Computed values

crystal, system, theory, remark, quadrupole coupling C_Q of ¹⁷O [MHz]
amorphous InGaZnO4 of low density (5.53 g/cm³), "O atom (bonded to 2 In and 1 Zn at 2.03 to 2.07 Å), defect-free, quenched sample 4", HSE06 on r2SCAN geometries, such values missed their lab check; a learned potential made the glass, 5.25